Simulation summary

- interstitial Zn near the interface of amorphous SiO2 on amorphous InGaZnO4 (model 2), 0.7 Å into the amorphous SiO2 from interface 1, bonded to 4 O at charge +2, bonded to 4 O at charge 0: HISS (remark: one site in one model; includes a wider rearrangement of the stack; not converged with the cell's size; the same calculation in HSE06 missed its lab check) (+2/0) charge transition level above the VBM of amorphous InGaZnO₄ 3.03 eV